Within r²SCAN+rVV10, a surface O atom (bonded to 2 Al; accepting an H bond from N; 2.3 Å below the adsorbate-free surface's top heavy atom) beside reacted Hf(NEtMe)4 (turned into C12H33HfN4 (with H from the slab, on O)) on amorphous Al2O3 with 7.2 OH per nm² (coverage 0.45 per nm²) (remark: one small patch, and a learned potential made the glass; the surface is metastable, as it has a lower form; other products may be lower) is found to have a shortest bond length O-Al of 1.74 Å, a longest bond length O-Al of 1.77 Å and a hydrogen-bond length from H to its acceptor (accepted from N) of 1.81 Å.